wurtzite ZnO in P63mc, electrons by PBEsol on HSE06 bands -> drift mobility at 300 K (a) 360 cm²/(V s), drift mobility at 300 K (c) 330 cm²/(V s)
tetragonal PbTiO3 in P4mm, p-type conduction by PBEsol on HSE06 bands + spin-orbit coupling -> drift mobility at 300 K (a) 87 cm²/(V s), drift mobility at 300 K (c) 36 cm²/(V s)